Simulation summary

Q: What does rev-vdW-DF2 give for W₃Ag (No. 10) (at a pressure of 2.5 GPa)?
A: The mean density of states in a window of roughly ±0.2 eV centred on EF is 0.637 states/eV per atom.